formula, space group, functional, result
NaZr6C3O6, P-31m, r²SCAN, net moment 0.00 μB per atom
CuPt-ordered GaAs₀.₅P₀.₅, -, r²SCAN, density 4.74 g/cm³; energy above competing phases 10 meV/atom; cohesive energy 3.46 eV/atom